crystal  theory  activation barrier for the O + H reaction [eV]  barrier for the reaction of OH with atomic hydrogen [eV]
+2% strained Ir/Rh/Au(111) surface at a temperature of 400 °C and a pressure of 100 Pa  Ours   (PBE)  1.62  0.91